Simulation summary

According to r2SCAN meta-GGA, Sc on Hf's site next to Sr on Hf's site in HfO2 in Pca21 (remark: the host may rearrange around Sc_Hf–Sr_Hf(+1); the host may rearrange around Sr_Hf(+1)) has a binding energy of the complex (Sc_Hf^{0} + Sr_Hf^{1+} ⇌ (Sc_Hf–Sr_Hf)^{1+}, positive = bound) of 0.67 eV.